Simulation summary

1. dissociation of an isolated TaH2F3 molecule into TaHF3 and H⁻ upon capture of a free electron: PBE0-D3(BJ)//ωB97X-D3(BJ) (remark: not checked against measurements) thermodynamic threshold energy at 0 K 2.14 eV
2. the gas-phase dissociative ionization e⁻ + MgClBr → MgBr⁺ + Cl + 2 e⁻: r²SCAN-D4//ωB97X-D3(BJ) (remark: not checked against measurements) thermodynamic threshold energy at 0 K 12.35 eV
3. Cl⁻ + CBr⁺ ion-pair channel of gas-phase CClBr under electron impact: r²SCAN-D4//ωB97X-D3(BJ) (remark: not checked against measurements) thermodynamic threshold energy at 0 K 8.79 eV
4. gas-phase dissociative ionization e⁻ + HfMe3 → HfMe2 + CH3⁺ + 2 e⁻: CCSD(T)//ωB97X-D3(BJ) (remark: not checked against measurements; the spin-orbit correction may lower a closed shell slightly too much) thermodynamic threshold energy at 0 K 12.73 eV